Simulation summary

chalcopyrite NaPN2 by strained cells' levels (r2SCAN, without spin-orbit coupling) => electrons' deformation potential 1.0 eV
ScZr5N6 (C2/m, no. 12) by anisotropic Eliashberg theory in r2SCAN => superconducting temperature by anisotropic Eliashberg theory in r2SCAN, with any correction for spin-orbit coupling 7.8 K
ordered Hg0.5Zn0.5Te0.75Se0.25 (C2, no. 5), temperature: 300, mass of: Hg, mass: 112.4 by Boltzmann equation in r2SCAN+rVV10, with Hg's mass set to 112.4 => share of the lattice thermal conductivity that is tunnelling between modes at 300 K by the Boltzmann equation in r2SCAN, with one element's mass changed 8.61 %, share of the heat-carrying phonons' scattering that is by four-phonon collisions at 300 K by the Boltzmann equation in r2SCAN, with one element's mass changed 27.6 %, free path beyond which half of the heat is carried at 300 K by the Boltzmann equation in r2SCAN, with one element's mass changed 35.2 nm, lattice thermal conductivity along a at 300 K by the Boltzmann equation in r2SCAN, with one element's mass changed 1.29 W/(m K), lattice thermal conductivity along b at 300 K by the Boltzmann equation in r2SCAN, with one element's mass changed 1.23 W/(m K), lattice thermal conductivity along c at 300 K by the Boltzmann equation in r2SCAN, with one element's mass changed 1.41 W/(m K)
chalcopyrite ZnSiAs2 (I-42d) by r2SCAN with the gap of HSE06, with independent particles => highest principal refractive index at 1550 nm 3.29
Ti3ZnN (Cmcm, no. 63) by r2SCAN+rVV10 => volume 13 Å³ per atom
In2PbTe (I-42d, no. 122) by r2SCAN+rVV10 (remark: without scattering by electrons; metallic, and in good metals electrons carry most of the heat; the lattice part leaves out scattering by electrons, so may be too high) => lattice thermal conductivity along a at 300 K by the Boltzmann equation in r2SCAN 1.25 W/(m K), lattice thermal conductivity along b at 300 K by the Boltzmann equation in r2SCAN 1.25 W/(m K), lattice thermal conductivity along c at 300 K by the Boltzmann equation in r2SCAN 1.05 W/(m K), mean lattice thermal conductivity with one isotope of each element at 300 K by the Boltzmann equation in r2SCAN 1.19 W/(m K), lattice thermal conductivity in its best direction at 300 K by the Boltzmann equation in r2SCAN 1.25 W/(m K)
Li2SnSe3 (Cc, no. 9) by strained cells' stresses (r2SCAN+rVV10) => longitudinal modulus, as AMSET was given it 47 GPa
perovskite GdVO3 by r2SCAN+U with the gap of HSE06, with independent particles => film's extinction coefficient k at 193 nm 0.47, film's refractive index n at 193 nm 2.58